Calculated properties

Task: estimate the HISS result for ScNb2Si (No. 123) (remark: without LO-TO splitting).
Answer: highest Γ-point phonon frequency 349 cm^-1

Task: estimate the PET-OMat-S (machine-learned potential) result for LaNi4Ge (No. 65) (remark: without LO-TO splitting).
Answer: highest Γ-point phonon frequency 279 cm^-1

Task: estimate the r2SCAN result for AgSn2Te3 (No. 71) (uniaxial [010] strain of +2%) (remark: without LO-TO splitting).
Answer: highest Γ-point phonon frequency 119 cm^-1

Q: What does r2SCAN give for ordered Zn0.75Hg0.25Sn2 (No. 221) (remark: without LO-TO splitting)?
A: The highest Γ-point phonon frequency is 136 cm^-1.